{"formula": "Li2O2Sr", "sg": "P-3m1, No. 164", "xc": "DFT-LDA", "calculated smallest direct gap [eV]": 4.565}
{"formula": "CdInLiSe3", "sg": "Cm, No. 8", "case": "+3% (010) biaxial strain", "xc": "HSE", "volume [Å³/atom]": 28.3}
{"formula": "Ca8CdSnZn6", "sg": "Cmmm, No. 65", "xc": "GGA-PBEsol", "density of states within about 0.4 eV of the Fermi level [states/eV per atom]": 0.584}
{"formula": "FePt2Ti", "sg": "I4/mmm, No. 139", "xc": "optB86b-vdW", "energy of formation [eV/atom]": -0.70}
{"formula": "BaGaPd2", "sg": "R-3m, No. 166", "case": "-1.5% (0001) biaxial strain", "xc": "r²SCAN", "remark": "doubtful", "lattice constant c [Å]": 17.00, "shortest distance from Ba to its first shell of neighbours [Å]": 3.371}
{"formula": "CoGa2NiZr8", "sg": "P422, No. 89", "xc": "AM05", "density of states within about 0.4 eV of the Fermi level [states/eV per atom]": 1.308}
{"formula": "HgPb3S6Sn2", "sg": "C2/m, No. 12", "xc": "HSE", "calculated smallest direct gap [eV]": 0.722, "hole mass (harmonic mean over directions) [m_e]": 0.170}
{"formula": "Ba3BiO", "sg": "Pm-3m, No. 221", "case": "-1% (111) biaxial strain", "xc": "r²SCAN", "volume [Å³/atom]": 31.9}
{"formula": "Au6NiPd", "sg": "I4/mmm, No. 139", "xc": "vdW-DF3-opt1", "density of states within about 0.2 eV of the Fermi level [states/eV per atom]": 0.484}
{"formula": "B3InNP3", "sg": "Pm, No. 6", "case": "external pressure of 12 GPa", "xc": "r²SCAN", "remark": "doubtful", "refractive index at 589 nm": 3.167, "extinction coefficient at 589 nm": 2.327}
{"formula": "Pb6Mg4Se4TeS5", "sg": "Pm", "xc": "r²SCAN", "volume [Å³/atom]": 25.1}
{"formula": "MoNi5", "sg": "P-62m, No. 189", "xc": "SevenNet-l3i5 (machine-learned potential)", "shear modulus (Hill average) [GPa]": 58.95, "Young's modulus (Hill average) [GPa]": 162.3, "elastic constant C11 [GPa]": 323.4, "elastic constant C12 [GPa]": 194.6, "elastic constant C13 [GPa]": 155.9, "elastic constant C33 [GPa]": 317.3}
{"formula": "AgO2Sb", "sg": "Pma2, No. 28", "xc": "TM", "onset of strong absorption (10 per μm) [eV]": 2.292, "reflectance at 589 nm [%]": 27.19, "refractive index at 589 nm": 3.148, "extinction coefficient at 589 nm": 0.297, "refractive index at 193 nm": 1.839, "extinction coefficient at 193 nm": 1.301}
{"formula": "Ge5Si10C", "sg": "P3m1", "case": "+1% biaxial strain in the (0001) plane", "xc": "r²SCAN", "density of states within about 0.4 eV of the Fermi level [states/eV per atom]": 0.056, "energy relative to the unstrained cell [meV/atom]": 2.710, "mean in-plane stress, positive in tension [GPa]": 2.187}
{"formula": "B2GeMgO6", "sg": "R-3, No. 148", "case": "external pressure of 4 GPa", "xc": "GGA-PBEsol", "median energy of the optical transitions [eV]": 11.61}
{"formula": "Ba2Ca2AsBiS", "sg": "I4mm", "xc": "SOGGA", "energy of formation [eV/atom]": -1.30}